First-principles data

HSE06 with spin-orbit coupling predicts that Mg3SnO (Pm-3m) has a distance between the Fermi level and the nearest Weyl or Dirac point by HSE06 of 0.27 eV, a separation of the Weyl points nearest the Fermi level by HSE06 of 0.00 Å⁻¹, a least gap on a sphere around the nearest Weyl or Dirac point by HSE06 of 0.043 eV and a log10 of the conduction electrons per cm³ at 300 K by HSE06 of 20.4.